PET-MAD-S 1.6 (machine-learned potential) run on NbSiC2 (P3m1) finished: VRH shear modulus G = 103.4 GPa, Young's modulus (Voigt–Reuss–Hill average) = 264.2 GPa, C11 = 350.8 GPa, C12 = 90.05 GPa, C13 = 126.4 GPa, C33 = 409.9 GPa
SevenNet-0 (machine-learned potential) run on TiRhCu2Al8 (P422) (remark: doubtful: it relaxed to a cell whose proportions differ from the given one's by over 8%) finished: VRH shear modulus G = 10.86 GPa, Young's modulus (Voigt–Reuss–Hill average) = 31.46 GPa, C11 = 130.7 GPa, C12 = 120.6 GPa, C13 = 93.34 GPa, C33 = 96.77 GPa